Simulation summary

r2SCAN+rVV10 run on antipolar o-HfO2 (Pbca) with 6.25% Gd cation substitution compensated by 1.56% vacancies on the O sublattice, clamped to the polar phase's (111) plane at -1% biaxial strain, in its own lowest orientation, one quasi-random Hf30Gd2O63 cell finished: CN_eff(Gd) = 6.9, mean bond length around Gd = 2.306 Å, CN_eff(Hf) = 6.7, mean bond length around Hf = 2.122 Å, CN_eff(O) = 3.4, mean bond length around O = 2.127 Å